First-principles data

GaIn3As3P (strain: +0.5%)
functional: VASP (HSE06, coarse mesh)
log10 of the direct hole Auger coefficient Cp: -28.22 cm⁶/s
height of the lowest X or L valley: 0.532 eV